Computed values

According to WC+SOC, tetragonal Ba2AgIn7 (P-4m2, no. 115) has a density of states within about 0.2 eV of the Fermi level of 0.389 states/eV per atom.